Simulation summary

When a surface Ru atom (bonded to 6 Al and 4 Ru, and to Cl and Ga of the adsorbate; 0.2 Å above the adsorbate-free surface's top heavy atom) beside reacted GaCl3 (split into ClGa (on Ru) and 2 × Cl (on Al and Ru)) on clean RuAl(110) surface (θ = 1.00 nm⁻²) is calculated with RPBE ΔSCF on r2SCAN+rVV10 geometries (remark: its lab check passed, but had no case like this; other products may be lower), the Ru 3d5/2 BE shift from the substrate signal is 0.11 eV.